DFT results

When the In_Si-In_Si associate in c-Si (charge -1, spin 1/2, about D3d symmetry, nucleus: Si with 4 Si at 2.33 to 2.36 Å, 3.92 Å from the atom with the most spin, mean of 12 alike) is calculated with DD-PBE0 on HSE06 geometries (remark: the isotropic part lacks core polarization), the isotropic ²⁹Si hyperfine coupling a is 0.34 MHz and the axial ²⁹Si hyperfine coupling b (A∥ = a + 2b) is 0.14 MHz.